Simulation summary

formula  system  method  remark  energy relative to the polar Pca21 phase [meV per formula unit]
non-polar orthorhombic (Pbcn) HfO2 with In on 3.12% of the cation sites and Ta on 3.12% of the cation sites  stress-free, one quasi-random Hf30InTaO64 cell  HSE06 on r²SCAN+rVV10 geometries  not checked against measurements  -15.0